Calculated properties

Crystal & Symmetry & System & Theory & Remark & Surface energy [J/m2] \\
\hline
AgBa5(110) surface & P4/mmm & film thickness 11.7 Å & BEEF-vdW & doubtful: it includes the strain energy of another functional's geometry & 0.33 \\
MgPbSe2(100) surface & C2/m & film thickness 16.2 Å & MS1 & doubtful: it includes the strain energy of another functional's geometry & 0.54 \\
BaZn2Al & R3m & (11-20) surface, 4.3 Å film & r2SCAN & - & 0.71 \\
AgC2GaV4(11-20) surface & P-6m2 & film thickness 5.8 Å & HSE12 & doubtful: it includes the strain energy of another functional's geometry & 2.63 \\